Calculations on the (10-10) surface of Co2Rh in P-3m1, #164 (d_slab = 11.3 Å) with GGA-PBE yield a density of states within about 0.2 eV of the Fermi energy of 1.299 states/eV per atom, a spin polarization near E_F of -50.44 % and a highest spin moment of any atom of 1.932 μ_B.

With GGA-PBEsol, we obtain for Si2SnGe in P4/mmm (remark: doubtful) a density of states within about 0.2 eV of the Fermi energy of 0.510 states/eV per atom and a mean Fermi velocity ⟨v_F⟩ of 10.76 10⁵ m/s.

Calculations on the (11-20) surface of AlMg4Sb in R-3m, #166 (d_slab = 7.0 Å) with GGA-PBEsol yield a density of states within about 0.2 eV of the Fermi energy of 0.461 states/eV per atom.

Calculations on the (10-10) surface of hexagonal close-packed palladium (d_slab = 4.7 Å) with PW91 yield a density of states within about 0.2 eV of the Fermi energy of 1.747 states/eV per atom.

With GGA-PBEsol, we obtain for the (010) surface of ordered In0.5Ga0.5Sb in Cm, #8 (d_slab = 8.6 Å) (remark: doubtful) a density of states within about 0.2 eV of the Fermi energy of 0.343 states/eV per atom.

With r2SCAN+SOC, we obtain for C3Mo2W in P-6m2, #187 a density of states within about 0.2 eV of the Fermi energy of 0.178 states/eV per atom.

With GGA-PBE, we obtain for the (100) surface of MoTaW in Fmm2, #42 (d_slab = 4.8 Å) a density of states within about 0.2 eV of the Fermi energy of 1.400 states/eV per atom.

Calculations on the (010) surface of CoFe in Cmmm, #65 (d_slab = 8.0 Å) with GGA-PBEsol yield a density of states within about 0.2 eV of the Fermi energy of 0.992 states/eV per atom, a spin polarization near E_F of -66.27 % and a highest spin moment of any atom of 2.798 μ_B.

With LDA, we obtain for a slab cut parallel to the (010) plane of platinum silicide (ca. 7 Å thick, outermost platinum exchanged for titanium) a density of states within about 0.2 eV of the Fermi energy of 0.739 states/eV per atom and a highest spin moment of any atom of 0.000 μ_B.

Calculations on a freestanding sheet of MoTe4Ti in Pmn21, #31 (2-layer) with r2SCAN+D3(BJ) yield a density of states within about 0.2 eV of the Fermi energy of 0.602 states/eV per atom.

Calculations on the (11-20) surface of Ti4C3N in R-3m (6.1 Å film) with GGA-PBE yield a density of states within about 0.2 eV of the Fermi energy of 0.468 states/eV per atom.

Calculations on CoIrNiSi6 in I4mm, #107 with GGA-PBE yield a density of states within about 0.2 eV of the Fermi energy of 0.277 states/eV per atom.

Calculations on a freestanding sheet of Hf2S3Te3V in Cm, #8 (2-layer) with LDA (remark: doubtful: the average over energy may be far from the value at the Fermi level itself, and can even change the other way) yield a density of states within about 0.2 eV of the Fermi energy of 0.710 states/eV per atom.

Calculations on the (010) surface of NiPdSi2 in P21/m, #11 (d_slab = 5.1 Å) with r²SCAN yield a density of states within about 0.2 eV of the Fermi energy of 0.343 states/eV per atom.

With GGA-PBE, we obtain for the (0001) surface of C40 tantalum digermanide (d_slab = 4.5 Å) a density of states within about 0.2 eV of the Fermi energy of 0.580 states/eV per atom.

With GGA-PBEsol, we obtain for the (110) surface of NbW6 in C2/m, #12 (d_slab = 8.8 Å) a density of states within about 0.2 eV of the Fermi energy of 0.732 states/eV per atom.

Calculations on the (001) surface of RuNiGe2 in P21/m (12.6 Å film) with GGA-PBE yield a density of states within about 0.2 eV of the Fermi energy of 0.399 states/eV per atom.

With GGA-PBE, we obtain for the (110) surface of rock-salt ZrN in Fm-3m (6.5 Å film) a density of states within about 0.2 eV of the Fermi energy of 0.467 states/eV per atom.

With WC, we obtain for cadmium tin phosphide in P3m1, #156 a density of states within about 0.2 eV of the Fermi energy of 0.149 states/eV per atom.

With GGA-PBEsol, we obtain for the (010) surface of PdNiGe2 in Pmn21 (11.2 Å film) a density of states within about 0.2 eV of the Fermi energy of 0.436 states/eV per atom.

Calculations on a slab cut parallel to the (100) plane of vanadium dioxide (ca. 9 Å thick, outermost oxygen exchanged for selenium) with LDA yield a density of states within about 0.2 eV of the Fermi energy of 0.497 states/eV per atom, a spin polarization near E_F of 68.16 % and a highest spin moment of any atom of 0.999 μ_B.

Calculations on the (010) surface of Ta2WCN2 in Amm2 (8.8 Å film) with r²SCAN yield a density of states within about 0.2 eV of the Fermi energy of 0.450 states/eV per atom.

With GGA-PBEsol, we obtain for the (001) surface of pyrite-type gold diantimonide (d_slab = 13.3 Å) a density of states within about 0.2 eV of the Fermi energy of 0.391 states/eV per atom.

Calculations on the (010) surface of Zr2NbN3 in Immm (9.1 Å film) with GGA-PBEsol (remark: doubtful) yield a density of states within about 0.2 eV of the Fermi energy of 0.425 states/eV per atom.